orthorhombic Pb23HgO24(102) surface (space group Amm2)
functional: r²SCAN+rVV10
E_surf: 0.38 J m-2

trigonal FeNiCuGe2(01-12) surface (space group P3m1)
functional: r2SCAN
E_surf: 1.19 J m-2

orthorhombic LiAg7Cr8Hf8S32(101) surface (space group Fmm2)
functional: r2SCAN
E_surf: 0.71 J m-2

tetragonal CaSc16Al47(110) surface (space group I4/mmm)
functional: r2SCAN
E_surf: 1.27 J m-2